1. tetragonal Pd2CuIn3 in #123: LDA electronic DOS in a window of about ±0.4 eV centered on the Fermi energy 0.309 states/eV per atom
2. monoclinic YP5 in #11: r2SCAN+rVV10 V/N 20.2 Å3/atom
3. Cu2CdGeSe3Te in Cm, P substituting for Te, 1 in 4: r2SCAN+D3(BJ)-ATM (remark: doubtful: it includes the strain energy of another functional's geometry) energy of substitution 0.48 eV
4. KSbF6 in Fm-3m: HSE06@PBE calculated electronic band gap 7.84 eV
5. ZrP2O6F2, neutral P vacancy in a sheet, 33-atom cell, from the pure elements: HSE06 formation enthalpy 13.54 eV
6. TiCl2 in C2/m: HSEsol calculated direct gap Eg,dir 0.912 eV
7. monoclinic La4SbAs2Te in #10, point defect Se_Te, substituted fraction x = 1/4: r2SCAN electronic DOS in a window of about ±0.4 eV centered on the Fermi energy 0.307 states/eV per atom
8. rhombohedral CdIn4P4S in #160, point defect Ge_In (site 4 of 4), substituted fraction x = 1/16: LDA (remark: doubtful: it includes the strain energy of another functional's geometry) energy of substitution 1.07 eV